Simulation summary

When Ge3 Pb2 Si3 in Amm2 is calculated with HISS (remark: doubtful), the computed band-gap energy is 0.3 eV.

We ran HSE on Hg1 Mg1 Te2 in Pmn2₁ and found that its computed band-gap energy is 1.3 eV.

When MgCd2BeSe4 in Pm is calculated with DD-RSH-CAM, the computed band-gap energy is 2.8 eV.

We ran PBEsol0 on Al2 As3 In3 P2 in R3m and found that its computed band-gap energy is 2.1 eV.

We ran PBEsol0 on Ca4 O1 Te3 in Pm3̄m and found that its computed band-gap energy is 3.0 eV.

We ran HISS on WNbC2 in Pmm2 and found that its computed band-gap energy is 0.0 eV.

When Cu3AgCl4 in I-42m (-1.6% biaxial strain in the (001) plane) is calculated with HSE, the computed band-gap energy is 2.2 eV.

When As4 Cd1 Hg1 Sr4 in Cm (+1% biaxial strain in the (001) plane) is calculated with DD-RSH-CAM+SOC, the computed band-gap energy is 0.9 eV.

We ran HSEsol+SOC on Pb1 Si1 Sn1 in P3̄m1 (on the lattice of SnGeSi) and found that its computed band-gap energy is 0.0 eV.

When GeP2 in Pa-3 is calculated with HSE, the computed band-gap energy is 0.0 eV.

When Lu1 O3 Y1 in P2₁/m is calculated with HSE, the computed band-gap energy is 3.9 eV.

We ran rev-vdW-DF2 on S2 Sn1 Zn1 in R3m (+0.75% biaxial strain in the (0001) plane) and found that its computed band-gap energy is 1.0 eV.

When Co2 Mg6 Ni3 Rh1 in Immm is calculated with LDA (VWN), the computed band-gap energy is 0.0 eV.

When Be2 N3 P1 in Cmc2₁ is calculated with HSE, the computed band-gap energy is 6.4 eV.

We ran r²SCAN on Nb1 O4 Tl1 in P2/c and found that its computed band-gap energy is 2.6 eV.

We ran LMBJ on SrLaAuSTe2 in Cmcm (+1.6% biaxial strain in the (001) plane) and found that its computed band-gap energy is 1.0 eV.

We ran HSE06+D3 on At2 H1 Lu1 in P6₃/mmc and found that its computed band-gap energy is 3.3 eV.

We ran HSE on As3 B7 P2 Sb2 in R3m (+3.6% biaxial strain in the (11-20) plane) and found that its computed band-gap energy is 0.7 eV.

When Ge3 S2 Sn2 Te3 in Cm (-0.5% uniaxial strain along [100]) is calculated with AM05, the computed band-gap energy is 0.5 eV.

When KAgPbF6 in P312 is calculated with DD-r2SCANH+SOC, the computed band-gap energy is 6.0 eV.

We ran GLLB-SC on Ga3 In1 S1 Te3 in P3m1 (at 1.5 GPa) and found that its computed band-gap energy is 0.8 eV.

We ran HSE12 on Cd5 S1 Se2 Te2 in I4mm and found that its computed band-gap energy is 0.0 eV.

We ran HSE12s on C1 N1 Ta1 Zr2 in C2 and found that its computed band-gap energy is 0.0 eV.

We ran HLE17 on Lu1 Na1 O2 in P6₃/mmc (-1% uniaxial strain along [1-100]) and found that its computed band-gap energy is 5.5 eV.